compound & case & functional & remark & isotropic ¹¹⁵In hyperfine coupling a [MHz] & axial ¹¹⁵In hyperfine coupling b (A∥ = a + 2b) [MHz] \\
\hline
bixbyite indium oxide & molybdenum substitutional on indium (MoIn), charge +2, spin 1/2, on the In site with 6 O at a mean 2.19 Å, about C2 symmetry, nucleus: In with 6 O at 2.17 to 2.22 Å, 5.12 Å from the atom with the most spin & r2SCAN on HSE06 geometries & the isotropic part lacks core polarization & 14.1 & 0.26 \\